DFT results

HSE06 + SOC gives rhombohedral Bi2S4Sn3Te2 (R-3m, no. 166) a S (undoped, 300 K) of -3 μV K⁻¹ and a S (undoped, 900 K) of 9 μV K⁻¹.

hybrid DFT (HSE06) predicts that a H interstitial in monoclinic Cu2In2S5Zn (Cm, no. 8) has an E(+/-) - E_VBM of 0.96 eV and an E_CBM - E(+/-) of 0.20 eV.

r2SCAN + SOC gives orthorhombic CoGeMn a magnetic anisotropy energy density of 0.044 MJ/m³, an E_MAE of 0.0054 meV per magnetic atom, an anisotropy field of 0.093 T, a magnetic hardness parameter κ of 0.20 and a BH_max limit of 82 kJ/m³.

r2SCAN with HSE06 band edges predicts that a Cd-on-Cu antisite in wurtz-stannite CdCu2Se4Si (in the growth regime where the defect forms most readily) (remark: further charges may be stable) has a formation energy (charge -1, Fermi level at VBM) of 3.75 eV.

r2SCAN + SOC predicts that tetragonal Mn3Pd12Si (P4/mmm, no. 123) has a magnetic anisotropy energy density of -0.40 MJ/m³ and an E_MAE of -0.20 meV per magnetic atom.

r2SCAN+rVV10 with HSE06 band edges predicts that SnS (100) on a MgAl2Se4 (0001) substrate (remark: this method missed its lab check) has a conduction band step from MgAl2Se4 to SnS of -0.02 eV.

r2SCAN+rVV10 with HSE06 band edges predicts that a Ge interstitial in orthorhombic GeHg2O4 (Fddd, no. 70) (remark: further charges may be stable) has an E(+/0) - E_VBM of 2.24 eV.

hybrid DFT (HSE06) predicts that monoclinic Cs3PaPu2Se6 (C2/m, no. 12) has a calculated band gap of 0.4 eV.